{"compound": "α-Ni2P2O7", "method": "r2SCAN+U and HSE06", "electronic dielectric constant": 3.04, "ε_ionic": 3.68, "index of refraction": 1.74, "refractive index anisotropy (Δn)": 0.036, "normal-incidence reflectance below the band gap": 0.074, "electronic polarisability [Å³ per formula unit]": 11.4}